We ran HSE on Al9Mo2Ti (space group Fmmm) and found that its Debye temperature from elastic constants is 646.6 K. When Zr2InN (space group R-3m) is calculated with GGA-PBEsol, the Debye temperature from elastic constants is 413.6 K. When PbBePAs (space group I2_12_12_1) is calculated with GGA-PBEsol, the Debye temperature from elastic constants is 295.0 K. When MoWSi2 (space group P2_1/m) is calculated with GGA-PBEsol, the Debye temperature from elastic constants is 505.9 K.